Simulation summary

r2SCAN gives Mo substituting for Al at the Σ5 (310)[001] symmetric tilt grain boundary in θ-CuAl2 (solute coverage 1.1 atoms/nm²) (remark: may include another fault beside the boundary) a shortest Mo-Al contact of 2.60 angstrom, a shortest Mo-Cu contact of 2.73 angstrom and a segregation-induced normal expansion of the grain boundary, relative to the undecorated boundary of 0.01 angstrom.